r2SCAN molecular dynamics predicts that a recoiling Ga atom in ordered In0.5Ga0.5As (CuAu-ordered zinc blende structure, bonded to 4 As, 144-atom cell at 0 K, kicked about 3° off [001], 55° from pointing at a bonded neighbour, on a line that passes 1.9 Å from the As atom 4.6 Å ahead, one trajectory after a recoil of 14.3 eV) has an instantaneous KE of the primary recoil (t = 6.6 fs) of 13.65 eV, an instantaneous KE of the primary recoil (t = 8.43 fs) of 13.29 eV, an instantaneous KE of the primary recoil (t = 12.17 fs) of 12.42 eV, an instantaneous KE of the primary recoil (t = 18.04 fs) of 11.08 eV, an instantaneous KE of the primary recoil (t = 26.37 fs) of 9.83 eV and an instantaneous KE of the primary recoil (t = 39.6 fs) of 8.95 eV.